[PBEsol ΔSCF on r²SCAN+rVV10 geometries] bare (-111) surface of monoclinic HfO2, Cl atom (bonded to Cl) of intact adsorbed Cl2, coverage 0.76 per nm² (remark: not checked against measurements; at best metastable, as a reacted form is lower; less sure, as electrons probably drifted into a level that the hole pulls down): Cl 2p3/2 binding energy minus that of Cl bonded to Cl in gaseous Cl2 = -2.74 eV
[HSE06 ΔSCF on r²SCAN+rVV10 geometries] dehydrated amorphous SiO2 with strained, exposed Si sites and 1.4 free OH/nm², Cl atom (bonded to Hf, and to Si of the surface; Cl-Hf 2.65 Å, Cl-surface Si 2.21 Å) of intact adsorbed HfCp2Cl2, coverage 0.69 per nm² (remark: not checked against measurements; one small patch, and a learned potential made the glass; the surface is metastable, as it has a lower form): core-level Cl 2p3/2 binding-energy shift (relative to Cl bonded to Hf in gaseous HfCp2Cl2) = 1.84 eV
[PBEsol ΔSCF on r²SCAN+rVV10 geometries] clean Pt(111) surface, Cl atom (bonded to 3 Pt of the surface) of the adsorbed product of the step TiCl4 → TiCl3* + Cl*, coverage 0.94 per nm² (remark: not checked against measurements; the program warned about the relaxation's electronic state; the product may have lower forms): ΔBE(Cl 2p3/2) vs. Cl bonded to Ti in TiCl4(g) (adsorbate-free surface work function Φ added) = -1.63 eV
[PBEsol ΔSCF on r²SCAN+rVV10 geometries] clean GaN(10-10) surface, Cl atom (in AlCl2; bonded to Al, and to Ga of the surface) of reacted AlCl3 (split into AlCl2 (on Ga and N) and Cl (on Ga)), coverage 1.01 per nm² (remark: not checked against measurements; other products may be lower): Cl 2p3/2 core-electron binding energy shift (ΔCEBE) relative to Cl bound to Al in an isolated AlCl3 molecule = -1.83 eV
[r²SCAN ΔSCF on r²SCAN+rVV10 geometries] clean Ru(0001) surface, Cl atom (bonded to Si, and to Ru of the surface; one of 2 alike) of intact adsorbed SiMe2Cl2, coverage 0.99 per nm² (remark: not checked against measurements; at best metastable, as a reacted form is lower): core-level Cl 2p3/2 binding-energy shift (relative to Cl bonded to Si in gaseous SiMe2Cl2, after adding the adsorbate-free surface's work function) = -0.41 eV, initial-state part of the Cl 2p3/2 shift (relative to Cl bonded to Si in gaseous SiMe2Cl2, after adding the adsorbate-free surface's work function) = 2.14 eV, final-state (screening) part of the Cl 2p3/2 shift (relative to Cl bonded to Si in gaseous SiMe2Cl2, after adding the adsorbate-free surface's work function) = -2.55 eV
[r²SCAN ΔSCF on r²SCAN+rVV10 geometries] O(2×1)/W(110) with threefold-hollow adsorption at θ_O = 0.5, Cl atom (in Cl3Ti; bonded to Ti, and to W of the surface) of the adsorbed product of the step TiCl4 → TiCl3* + Cl*, coverage 0.88 per nm² (remark: not checked against measurements; the product may have lower forms): ΔBE(Cl 2p3/2) vs. Cl bonded to Ti in TiCl4(g) (adsorbate-free surface work function Φ added) = -2.00 eV, Cl 2p3/2 BE shift, initial-state part (adsorbate-free surface WF added, reference: Cl bonded to Ti in gas-phase TiCl4) = 0.42 eV, Cl 2p3/2 BE shift due to final-state effects, referenced to Cl bound to Ti in TiCl4 vapor (WF of the adsorbate-free surface added to the BE) = -2.42 eV
[HSE06 ΔSCF on r²SCAN+rVV10 geometries] hydroxyl-terminated alpha-Al2O3(1-102) with 4.1 terminal and 4.1 bridging OH groups per square nanometer, Cl atom (in Cl3Si; bonded to Si; one of 3 alike) of reacted SiCl4 (split into Cl3Si (on O) and Cl (on Al)), coverage 0.82 per nm² (remark: not checked against measurements; other products may be lower): Cl 2p3/2 core-electron binding energy shift (ΔCEBE) relative to Cl bound to Si in an isolated SiCl4 molecule = -0.67 eV